Calculated properties

- gas-phase negative ion formation via e⁻ + MoCl<sub>5</sub>(NH<sub>2</sub>) → MoCl<sub>4</sub>(NH<sub>2</sub>) + Cl⁻: r2SCAN-D4//ωB97X-D3(BJ) (remark: not checked against measurements) thermochemical threshold E<sub>th</sub>(0 K) -2.14 eV
- gas-phase dissociative electron attachment e⁻ + CuCp(C2H4) → Cu(C2H4) + Cp⁻: PBE0-D3(BJ)//ωB97X-D3(BJ) (remark: not checked against measurements) thermochemical threshold E<sub>th</sub>(0 K) 2.00 eV
- gas-phase negative ion formation via e⁻ + GeH(OH)<sub>3</sub> → Ge(OH)<sub>3</sub> + H⁻: B2GP-PLYP-D3(BJ)//ωB97X-D3(BJ) (remark: not checked against measurements) thermochemical threshold E<sub>th</sub>(0 K) 2.95 eV
- gas-phase ion-pair formation e⁻ + Si(nPr)F3 → SiF3⁻ + nPr⁺ (rearranged) + e⁻: B2GP-PLYP-D3(BJ)//ωB97X-D3(BJ) (remark: not checked against measurements) thermochemical threshold E<sub>th</sub>(0 K) 9.00 eV
- gas-phase dissociative ionization e⁻ + S(OMe)2 → S(OMe) + OCH3⁺ (rearranged) + 2 e⁻: ωB97M-V//ωB97X-D3(BJ) (remark: not checked against measurements) thermochemical threshold E<sub>th</sub>(0 K) 9.88 eV
- gas-phase dissociative electron attachment e⁻ + Si(NMe2)2(OEt) → Si(NMe2)(OEt) + NMe2⁻: r2SCAN-D4//ωB97X-D3(BJ) (remark: not checked against measurements) thermochemical threshold E<sub>th</sub>(0 K) 1.50 eV
- dissociative attachment process e + MgFCl → Cl + MgF⁻ in the gas phase: B2GP-PLYP-D3(BJ)//ωB97X-D3(BJ) (remark: not checked against measurements) thermochemical threshold E<sub>th</sub>(0 K) 3.38 eV
- gas-phase dissociative electron attachment e⁻ + thd → (CH3)3CC(O)CHCO + tBu⁻, parent molecule: the neutral radical of the 2,2,6,6-tetramethyl-3,5-heptanedionato ligand: PBE0-D3(BJ)//ωB97X-D3(BJ) (remark: not checked against measurements) thermochemical threshold E<sub>th</sub>(0 K) 1.07 eV
- the gas-phase ion-pair formation e⁻ + ScBr → Sc⁺ + Br⁻ + e⁻: B2GP-PLYP-D3(BJ)//ωB97X-D3(BJ) (remark: not checked against measurements; a ground state's spin is unsure) thermochemical threshold E<sub>th</sub>(0 K) 7.05 eV
- the gas-phase dissociative ionization e⁻ + CuCl(NH3) → Cu(NH3) + Cl⁺ + 2 e⁻: CCSD(T)//ωB97X-D3(BJ) (remark: not checked against measurements) thermochemical threshold E<sub>th</sub>(0 K) 17.98 eV
- Nb(OH)2 + O⁻ channel of DEA to gaseous NbO(OH)2: CCSD(T)//ωB97X-D3(BJ) (remark: not checked against measurements; some of this molecule's thresholds have a large triples correction) thermochemical threshold E<sub>th</sub>(0 K) 5.98 eV
- gas-phase dissociative ionization e⁻ + InCl2(dmp) → InCl(dmp) + Cl⁺ + 2 e⁻, dmp: 3-dimethylaminopropyl: PBE0-D3(BJ)//ωB97X-D3(BJ) (remark: not checked against measurements) thermochemical threshold E<sub>th</sub>(0 K) 17.13 eV
- dissociative attachment process e + MoHF<sub>3</sub> → F + MoHF<sub>2</sub>⁻ in the gas phase: r2SCAN-D4//ωB97X-D3(BJ) (remark: not checked against measurements) thermochemical threshold E<sub>th</sub>(0 K) 4.06 eV
- H⁺ fragment ion production via e⁻ + SiHFClI → SiFClI + H⁺ + 2e⁻ in the gas phase: CCSD(T)//ωB97X-D3(BJ) (remark: not checked against measurements) thermochemical threshold E<sub>th</sub>(0 K) 17.49 eV
- electron-induced dipolar dissociation of gaseous RhHCl into H⁻ and RhCl⁺: ωB97M-V//ωB97X-D3(BJ) (remark: not checked against measurements) thermochemical threshold E<sub>th</sub>(0 K) 10.72 eV
- gas-phase dissociative electron attachment e⁻ + CrO2Me2 → Cr(O)Me2 + O⁻: ωB97M-V//ωB97X-D3(BJ) (remark: not checked against measurements; unsure, as CCSD(T) disagrees; the double hybrid and the other functionals disagree) thermochemical threshold E<sub>th</sub>(0 K) 3.14 eV
- dissociative attachment process e + BOCl → Cl + BO⁻ in the gas phase: r2SCAN-D4//ωB97X-D3(BJ) (remark: not checked against measurements) thermochemical threshold E<sub>th</sub>(0 K) 2.77 eV
- O-atom loss on electron ionization of gaseous ReO<sub>2</sub>F<sub>2</sub> (products: ReOF<sub>2</sub>⁺ + O + 2 e⁻): ωB97M-V//ωB97X-D3(BJ) (remark: not checked against measurements; a ground state's spin is unsure) thermochemical threshold E<sub>th</sub>(0 K) 15.15 eV
- the gas-phase dissociative electron attachment e⁻ + InMe3(OMe2) → InMe2(OMe2)⁻ (as loosely held pieces) + CH3: ωB97M-V//ωB97X-D3(BJ) (remark: not checked against measurements) thermochemical threshold E<sub>th</sub>(0 K) 1.84 eV
- gas-phase dissociative ionization e⁻ + BH2(SMe) → BH(SMe)⁺ + H + 2 e⁻: ωB97M-V//ωB97X-D3(BJ) (remark: not checked against measurements) thermochemical threshold E<sub>th</sub>(0 K) 11.47 eV
- gas-phase dissociative ionization e⁻ + Ir(iPr-amd)(CO)2 → Ir(CO)2⁺ + iPr-amd + 2 e⁻, iPr-amd: N,N'-diisopropylacetamidinato: r2SCAN-D4//ωB97X-D3(BJ) (remark: not checked against measurements; a ground state's spin is unsure) thermochemical threshold E<sub>th</sub>(0 K) 13.03 eV
- the gas-phase ion-pair formation e⁻ + Ir(C5Me5)(C2H4)2 → Ir(C5Me5)(C2H4)⁻ + C2H4⁺ + e⁻: r2SCAN-D4//ωB97X-D3(BJ) (remark: not checked against measurements) thermochemical threshold E<sub>th</sub>(0 K) 11.61 eV
- gas-phase negative ion formation via e⁻ + YCl<sub>3</sub>(CO) → YCl<sub>2</sub>(CO) + Cl⁻: CCSD(T)//ωB97X-D3(BJ) (remark: not checked against measurements) thermochemical threshold E<sub>th</sub>(0 K) 1.71 eV
- gas-phase ion-pair formation e⁻ + MoO2(OEt) → MoO2⁻ + OEt⁺ (rearranged) + e⁻: PBE0-D3(BJ)//ωB97X-D3(BJ) (remark: not checked against measurements) thermochemical threshold E<sub>th</sub>(0 K) 8.65 eV
- the gas-phase dissociative ionization e⁻ + Cu(hfac) → Cu + hfac⁺ (rearranged) + 2 e⁻, hfac: hexafluoroacetylacetonato: PBE0-D3(BJ)//ωB97X-D3(BJ) (remark: not checked against measurements) thermochemical threshold E<sub>th</sub>(0 K) 13.65 eV
- gas-phase negative ion formation via e⁻ + GeHFCl → GeHF + Cl⁻: PBE0-D3(BJ)//ωB97X-D3(BJ) (remark: not checked against measurements) thermochemical threshold E<sub>th</sub>(0 K) -0.84 eV
- gas-phase dissociative electron attachment e⁻ + Ti(NMe2)2(OH)2 → Ti(NMe2)(OH)2⁻ + NMe2: r2SCAN-D4//ωB97X-D3(BJ) (remark: not checked against measurements; a ground state's spin is unsure) thermochemical threshold E<sub>th</sub>(0 K) 3.06 eV
- the gas-phase dissociative electron attachment e⁻ + CoBr3 → CoBr2 + Br⁻: PBE0-D3(BJ)//ωB97X-D3(BJ) (remark: not checked against measurements) thermochemical threshold E<sub>th</sub>(0 K) -1.78 eV
- gas-phase dissociative electron attachment e⁻ + SiMe2(NMe2) → SiMe(NMe2) + CH3⁻: CCSD(T)//ωB97X-D3(BJ) (remark: not checked against measurements) thermochemical threshold E<sub>th</sub>(0 K) 1.93 eV
- H-atom loss on electron ionization of gaseous AlH<sub>2</sub>(NH<sub>2</sub>) (products: AlH(NH<sub>2</sub>)⁺ + H + 2 e⁻): PBE0-D3(BJ)//ωB97X-D3(BJ) (remark: not checked against measurements) thermochemical threshold E<sub>th</sub>(0 K) 10.39 eV
- the gas-phase dissociative electron attachment e⁻ + TeO2 → TeO + O⁻: r2SCAN-D4//ωB97X-D3(BJ) (remark: not checked against measurements) thermochemical threshold E<sub>th</sub>(0 K) 2.27 eV
- gas-phase dissociative ionization e⁻ + CuCl(C2Me2) → CuCl + MeC≡CMe⁺ + 2 e⁻, C2Me2: 2-butyne: r2SCAN-D4//ωB97X-D3(BJ) (remark: not checked against measurements) thermochemical threshold E<sub>th</sub>(0 K) 11.12 eV